First-principles data

isolated slab with 3 metal-atom layers built from bulk P42/nmc ZrO2 in the (101) orientation, Miller indices referred to a 3.6 × 3.6 × 5.2 Å cell, 4 H2O adsorbed per 45 Å² surface cell on each side by one-shot HSE06 on r2SCAN+rVV10 orbitals and geometries (remark: not checked against measurements; sensitive to the arrangement of H; the k-mesh can miss a band edge) -> depth of the bulk conduction band minimum below the mean vacuum level of the two faces 0.84 eV
slab model of the monoclinic HfO2 (011) surface (P21/c, free-standing, 8 cation layers), both surfaces substituted, each with 1 × (3 O → 2 N) per 37 Å² by r2SCAN+rVV10 (remark: not checked against measurements; the k-mesh can miss a band edge) -> depth of the bulk conduction band minimum below the mean vacuum level of the two faces 1.40 eV
a free-standing (011) film of 8 cation layers cut from monoclinic (P21/c) Hf0.5Zr0.5O2, Hf and Zr in alternate planes, with 2 H2O taken up on each face per 38 Å² cell by r2SCAN+rVV10 (remark: not checked against measurements; sensitive to the arrangement of H; the k-mesh can miss a band edge) -> electron affinity χ referenced to the bulk CBM on the side with the higher vacuum level 2.56 eV, electron affinity measured from the bulk EC to the lower of the two surface vacuum levels 2.44 eV